Calculated properties

SbTe2 in P-3m1; r2SCAN+rVV10; density 6.56 g/cm³; energy above competing phases 64 meV/atom; cohesive energy 2.64 eV/atom; states at Fermi level 0.68 per eV per atom
Pb<sub>7</sub>Sb<sub>2</sub>F<sub>20</sub> in C2/m; r2SCAN+rVV10; energy of formation -2.56 eV/atom
LiTiVN<sub>3</sub> in Imm2; DFT-PBEsol; bulk modulus 239 GPa
Pb<sub>3</sub>Sb<sub>4</sub>O<sub>9</sub> in R3; DFT-HSE06; calculated least direct gap 3.57 eV; calculated band gap with spin-orbit coupling 3.28 eV; density 5.91 g/cm³; energy above competing phases 82 meV/atom
HfBeGe in P-6m2; DFT-r2SCAN; phonon-limited resistivity at 300 K along the best direction in r2SCAN 16.10 μΩ cm; ratio of the highest to the lowest resistivity by direction in r2SCAN 1.11; phonon-limited resistivity at 77 K by Ziman's formula in r2SCAN 2.22 μΩ cm; rise of the phonon-limited resistivity with temperature at 300 K in r2SCAN 0.403 % per K; Drude lifetime of the electrons at 300 K in r2SCAN 67.7 fs; plasma energy in r2SCAN 2.04 eV
Er<sub>2</sub>Mo<sub>2</sub>O<sub>7</sub> in P1; r2SCAN+U; density 7.83 g/cm³; energy above competing phases 59 meV/atom
Sc<sub>2</sub>PS in R-3m; r2SCAN, at 300 K with vibrations; volume at 300 K with vibrations by r2SCAN 18.52 Å³ per atom
Li<sub>2</sub>Nb<sub>4</sub>O<sub>11</sub> in R3c; DFT-HSE06; calculated least direct gap 4.56 eV; calculated band gap with spin-orbit coupling 4.28 eV; density 4.59 g/cm³; energy above competing phases 42 meV/atom
KCoMn<sub>2</sub>O<sub>6</sub> in P-1; r2SCAN+U; energy of formation -1.76 eV/atom
FeZn in P4/mmm; DFT-r2SCAN; net moment 1.26 μB/atom
CsScP<sub>2</sub>Se<sub>6</sub> in P312; r2SCAN+rVV10; shear modulus 8 GPa; Young's modulus 20 GPa
ScSnSe<sub>3</sub> in P-31m; r2SCAN+rVV10, without spin-orbit coupling, over all directions; mean electron mass 0.79 m_e
Fe<sub>3</sub>Ni in P4/mmm; DFT-r2SCAN; largest atomic moment 3.02 μB; magnetisation 2.33 T; size of the spin polarisation at Fermi level 64 %; lead of parallel spins over the best other order 53 meV per magnetic atom
AgCu<sub>2</sub>TaSe<sub>4</sub> in P-42m, gap: HSE06, wavelength: 193, period: 100, width: 30, height: 150; Meep, on r2SCAN with the gap of HSE06; wire-grid extinction ratio at 193 nm 42.0 dB; wire-grid transmittance at 193 nm 28 %
Hf<sub>24</sub>N<sub>23</sub> in P31m, wavelength: 633, thickness: 10; r2SCAN, for the best-conducting or the mean polarisation (remark: above a zero of ε1 at 3.51 eV that is too damped to count); energy of the lowest plasmon for the best-conducting or the mean polarisation 18.72 eV
Li<sub>2</sub>Y<sub>2</sub>MgHfZr<sub>3</sub>N<sub>8</sub> in P3m1; DFT-PBEsol; energy of formation -1.62 eV/atom
Rb2TeSeS in Cc; DD-r2SCANH with spin-orbit coupling; calculated band gap 2.00 eV
Zn2Ge3O8 in P4332; DFT-r2SCAN; density 5.68 g/cm³; energy above competing phases 6 meV/atom; cohesive energy 4.61 eV/atom; vs expt.: density = 5.72 g/cm³ (ordered spinel, X-ray density)
Rb2Si2O5 in C2/c, temperature: 300; Boltzmann equation in PET-MAD, on a structure that the potential relaxed and DFT didn't; mean lattice thermal conductivity at 300 K by the Boltzmann equation in a learned potential 0.65 W/(m K); lattice thermal conductivity in its best direction at 300 K by the Boltzmann equation in a learned potential 0.79 W/(m K); lattice thermal conductivity in its worst direction at 300 K by the Boltzmann equation in a learned potential 0.54 W/(m K); ratio of the best direction's lattice thermal conductivity to the worst's at 300 K by the Boltzmann equation in a learned potential 1.47; mean lattice thermal conductivity with one isotope of each element at 300 K by the Boltzmann equation in a learned potential 0.66 W/(m K); mean width of the phonons, as a share of their frequency, at 300 K by the Boltzmann equation in a learned potential 2.99 %
(101) TlGeTe<sub>2</sub> surface in P-42<sub>1</sub>m; r2SCAN+rVV10; ionization energy 4.90 eV
LiPrTe in I4/mmm; anisotropic Eliashberg theory in r2SCAN; superconducting temperature by anisotropic Eliashberg theory in r2SCAN 0.0 K
(001) ZnInAlGeSb<sub>4</sub> surface in I-4; DFT-r2SCAN (remark: may be polar); surface energy 0.62 J/m2
(0001) MgTi<sub>4</sub>S<sub>7</sub> surface in P-3m1; r2SCAN+rVV10; surface energy 0.18 J/m2
ScAlN2 in Pmc21; DFT-r2SCAN; volume 12.1 Å³/atom